First-principles data

Crystal	Symmetry	System	Method	Remark	Result
cubic Mo	Im-3m	substitutional-interstitial Ru-N pair (Ru on the Mo site), cell with 108 lattice sites, defect–defect distance 2.17 Å, 4 bridging host atoms, N 5-fold coordinated to Mo	r²SCAN	-	d_min(N-Mo) 1.93 Å
interstitial Ta in amorphous Si2N2O	-	charge state q = 0, arithmetic mean over cells	r²SCAN	a learned potential made the glass; a saddle is unconfirmed	Bader charge of Ta at the migration saddle point 1.57 e; M_tot at the migration TS 1 μ_B; d_min(Ta–X), X = any atom, migration saddle point 2.00 Å; saddle-point strain energy of the amorphous network during migration 8.87 eV
4H-SiC(0001), with one OH on each top Si atom	-	ordered monolayer of the silanetriol C12H12O3Si (O-H* + R-Si(OH)3 → O-Si(OH)2R* + H2O, R = biphenyl-4-yl), 2-molecule cell, 4.88 molecules/nm²	rev-vdW-DF2	this kind of calculation missed its lab check; on the hexagonally stacked one of this polytype's two terraces; the silanes aren't cross-linked; a packing that reacted further is lower, so the layer may not last	ML thickness (top atom of uncoated substrate to top atom of film, leaving out H) 10.3 Å
beta-Ga2O3	C2/m	Ga-site Ca, charge +1, spin 1, on the Ga site with 6 O at a mean 2.00 Å, about C1 symmetry, nucleus: Ga with 4 O at 1.81 to 1.88 Å, 3.59 Å from the atom with the most spin	r2SCAN on HSE06 geometries	the isotropic part lacks core polarization; in a test radical the isotropic part was over 25% off the all-electron value	⁶⁹Ga isotropic hyperfine coupling -32.7 MHz; anisotropic part (A∥ − a_iso)/2 of the ⁶⁹Ga hyperfine interaction -0.53 MHz
Cl diffusion into the Si-terminated (112) surface of tetragonal MoSi2	-	1.2 chlorine atoms nm⁻², surface to subsurface (depth ≤ 2.15 Å), most stable site in each region	r2SCAN+rVV10 on rescaled rev-vdW-DF2 geometries	not checked against measurements; a lower route may have been missed; the saddle leads to a state with a displaced host atom	zero-point-exclusive overall barrier height 9.05 eV
α-Al2O3	R-3c	O-site F next to Al-site La, in the q = -1 charge state	r²SCAN	such values missed their lab check	initial-state O 1s core-level shift ΔEB with respect to the perfect crystal for the atom at 3.1 Å from the defect centre -0.43 eV; initial-state O 1s core-level shift ΔEB with respect to the perfect crystal for the atom at 3.2 Å from the defect centre -0.73 eV; initial-state O 1s core-level shift ΔEB with respect to the perfect crystal for the atom at 3.4 Å from the defect centre -0.91 eV; initial-state O 1s core-level shift ΔEB with respect to the perfect crystal for the atom at 3.6 Å from the defect centre -0.32 eV; initial-state O 1s core-level shift ΔEB with respect to the perfect crystal for the atom at 4.4 Å from the defect centre -0.66 eV
hydroxylated α-cristobalite SiO2(101) (single silanols, 4.9 OH/nm²)	-	gain peak (mostly the O-H stretch of hydrogen-bonded OH bonded to Si; the higher in wavenumber of 2 such) in the infrared difference spectrum (after less before, reacting groups only, field normal to the surface, 20 cm-1 line width) of the step O-SiMe3* + ZrCp(NMe2)3 → O-Zr(C5H5)(NMe2)2* + SiMe3(NMe2) (earlier: SiMe3(NMe2) binds at O-H and loses NMe2 as HNMe2), cell area 1.6 nm²	r2SCAN+rVV10	not checked against measurements; the product may have lower forms	ΔIIR gained per cell (equal-height single line) 17 km/mol
bare m-ZrO2(-111) surface	-	surface Zr atom (bonded to 6 O, and to F of the adsorbate; 0.9 Å below the adsorbate-free surface's top heavy atom; one of 3 alike) beside reacted SF4 (split into F3S (on O and Zr) and F (on Zr)), areal coverage of 0.75 per square nanometer	r2SCAN on r2SCAN+rVV10 geometries	other products may be lower	net Bader charge of the zirconium atom in the ground state 2.64 e; final-state Bader charge of Zr, including the core-hole charge 2.70 e; range of initial-state Zr 3d5/2 core-level shifts among like atoms (max − min) 0.26 eV
aqueous-phase scission of the aluminum–phosphorus bond in AlCl2(H2O)-PH2 (a molecular model for AlP) by H3PO4	-	pathway with the entering group first bound to the metal, at 1 M etchant with 3 more explicit waters	PBE0-D3(BJ)/SMD//B3LYP-D4	this method missed its lab check; the vibrations don't confirm a saddle; includes the metal's uptake of water; the metal may hold too few waters	ΔG‡(TS2) with respect to the separated reactants for Al–O bond formation at 25 °C -31.5 kJ mol⁻¹
wurtzite GaN with 12.5% Ca and 12.5% Ge on the cation sublattice	-	stress-free, Ga36Ca6Ge6N48 SQS supercell, one configuration	r²SCAN	not checked against measurements	longitudinal sound velocity v33^D 7.50 km/s
one H atom on free-standing monolayer h-BN with a single N vacancy	-	the relaxed defect's two sides differ, and one is called the upper	RPBE-D3(0) on r2SCAN+rVV10 geometries	r2SCAN+rVV10 missed the one such barrier measured; partly strain, at r2SCAN+rVV10's lattice constant	TS energy for crossing the sheet (free-atom reference) -2.00 eV; energy at the through-sheet transition state with respect to half a H2 molecule 0.28 eV; energy at the transition state for passing through, with respect to adsorption on the pristine sheet -1.95 eV
amorphous In-Ga-Zn oxide (In:Ga:Zn = 4:2:3)	-	Ga atom (neighbours O at 1.91, 1.93, 1.98, 2.00 and 2.13 Å; H at 1.73 Å; nearest metal Ga at 2.72 Å; 1.73 Å from the defect) at an O vacancy with one H 2.8 Å away (charge -1; as H on metal; the missing O was bonded to 3 In; the metals nearest to the vacant site are In at 1.9 Å, In at 2.0 Å, In at 2.5 Å, In at 3.1 Å and In at 3.2 Å)	r²SCAN	such values missed their lab check; a learned potential made the glass; metals trap two of the electrons, and in HSE06 such forms are almost never as stable as charge +1	⁷¹Ga C_Q -15.3 MHz; EFG asymmetry parameter η 0.37
O_i in a-In-Ga-Zn-O (In:Ga:Zn = 10:1:1)	-	-	r²SCAN	a learned potential made the glass; not checked against measurements; it may sooner change its charge at most sites; a lower hop is often missed	standard deviation over sites of the lowest single-hop barrier (charge -2, the spare oxide ion moves on) 0.31 eV; standard deviation over sites of the lowest single-hop barrier (charge 0, the O-O bond passes to another pair of O) 0.32 eV
an O vacancy holding one H in amorphous In-Al-Zn oxide (In:Al:Zn = 3:1:2)	-	mean over sites, Fermi level at the conduction band minimum, against ½O2 and ½H2	HSE06 (relaxed in HSE06)	a learned potential made the glass; not checked against measurements	formation energy in charge state +1 3.22 eV
3C-SiC (F-43m) containing 1.5×10²¹ cm⁻³ of substitutional O_C (3.12% of the C sublattice)	-	neutral dopants in a periodic supercell, lattice constants fixed at the undoped r2SCAN values, 3m site symmetry, without SOC	r²SCAN	not checked against measurements; another form is close in energy, and other methods may prefer it	change in VBM energy due to doping, with the host atom cores as reference -0.129 eV; band-unfolding weight of the VBM state 95 %; fraction of the valence band edge state on oxygen 0.8 %; doping-induced conduction band edge shift (aligned at the host cores) -0.122 eV; Bloch spectral weight of the CB edge 96 %; fraction of the conduction band edge state on oxygen 1.5 %
Al(CH3)3F_ads + PtF5_ads → Al(CH3)2F_ads + Pt(CH3)F5_ads over Pt(111)	-	-	harmonic transition-state theory on RPBE//rev-vdW-DF2	a bond is so stretched that an adsorbate may be little more than its pieces; only an estimate, as no saddle converged	log10 of the reverse reaction rate per site in s⁻¹ at unit coverages and 300 °C -5.8